1. Mg4Se3S in R3m: DFT (PBEsol) K0 36 GPa
2. ZrCr2Al4 in I4/mmm: DFT (PBEsol) K0 147 GPa
3. Ni3CdO7 in R-3: PET-OMAD-S (machine-learned potential) K0 104 GPa
4. CsAlTe2 in C2/c: hybrid DFT (HSE06) K0 10 GPa